Simulation summary

Calculations on the reaction COH* → OH* + C* on Mo(110) with rev-vdW-DF2 yield a C–O distance in the transition state, breaking bond of 1.86 Å, a magnitude of the imaginary frequency at the transition state in the rigid-slab approximation of 395 cm⁻¹, a net Bader charge on the adsorbate in the activated complex of -1.33 e and a ZPVE correction to the forward barrier height of -0.04 eV. Calculations on *CH3CC + *O → *CH2CC + *OH on Cu(111) with rev-vdW-DF2 (remark: not checked against measurements) yield an energy of reaction with all species adsorbed separately of 0.11 eV. Calculations on the point defect Se_N in wurtzite aluminum nitride (space group P6_3mc) (charge state -1) with hybrid DFT (HSE06) yield a d_Se–Al (2 nearest Al) of 2.27 Å, a radial force constant k_r between Se and each of its 2 nearest Al neighbours of 10.7 eV/Å², a d(Se–Al) for the 3rd nearest Al atom of 2.32 Å, a k_stretch(Se–Al) for the 3rd nearest Al of 8.3 eV/Å², a Se–Al distance (4th nearest Al atom) of 2.39 Å and a Se–Al stretching force constant for the 4th nearest Al atom of 5.7 eV/Å². With rev-vdW-DF2//r²SCAN+rVV10, we obtain for the removal of one surface atom as ZnBr2(g) on InGaZnO4 (amorphous, initially bare) after 2-for-1 substitution of Br for O at 0.9 O sites per square nanometer (cell area 1.16 nm²) (remark: not checked against measurements; an upper bound; one patch of a glass that a learned potential made) a ΔE_rem (minimum over sites found, any ligands supplied by the surface) of 3.80 eV. Calculations on SiH3Cl on Si-terminated C54 TiSi2(111) with 10.3 preadsorbed Cl atoms per nm² (A = 1.36 nm²) with r²SCAN+rVV10//rev-vdW-DF2 (remark: the same calculation in rev-vdW-DF2 missed its lab check on clean surfaces; the surface itself rearranges; the layer rearranges into a lower form than its reference; the layer has a lower arrangement that the search missed; may include a further rebuilding of the surface) yield an E_ads (negative if bound) of -0.36 eV. Calculations on the gas-phase dissociative ionization e⁻ + Me2S2 → CH3SSCH2 + H⁺ + 2 e⁻ (parent molecule: dimethyl disulfide) with B2GP-PLYP-D3(BJ)//ωB97X-D3(BJ) (remark: not checked against measurements) yield a 0 K thermochemical limit for the reaction of 17.54 eV. Calculations on an O atom (bonded to 3 In and 1 Zn; 3.45 Å from the defect) at an O vacancy (charge +2; the missing O was bonded to 2 In and 1 Zn; nearest metals Zn at 2.0 Å, In at 2.3 Å, In at 2.6 Å, Ga at 3.2 Å and Zn at 3.3 Å) in amorphous In-Ga-Zn oxide (In:Ga:Zn = 3:1:2) with LAK on r²SCAN geometries (remark: such values missed their lab check; a learned potential made the glass) yield a ¹⁷O C_Q of 4.01 MHz. With hybrid DFT (HSE06), we obtain for the point defect Cu_i in GeAsSe (space group Pnna) a minimum Cu–Se interatomic distance in charge state +1 of 2.37 Å and a minimum Cu–Se interatomic distance in charge state -1 of 2.37 Å.